First-principles data

2×1 reconstructed Si0.5Ge0.5(100) surface, each dimer atom bearing one H, with Cl substituted for H at a density of 3.3 per square nanometre, recoil ejection of SiCl from the surface, single trajectory, E_recoil = 9.558 eV, SiCl kicked collectively along the outward normal, 2 Si–Si + 1 Si–Ge bonds to the surface, Si depth 2.00 Å below the top atom, cell area 1.22 nm², 0 K by r2SCAN molecular dynamics → E_kin,⊥(SiCl) at t = 9.69 fs 8.62 eV, E_kin,⊥(SiCl) at t = 20.1 fs 6.60 eV, E_kin,⊥(SiCl) at t = 33.47 fs 4.33 eV, E_kin,⊥(SiCl) at t = 48.68 fs 3.08 eV, E_kin,⊥(SiCl) at t = 64.08 fs 2.38 eV, E_kin,⊥(SiCl) at t = 86.08 fs 1.67 eV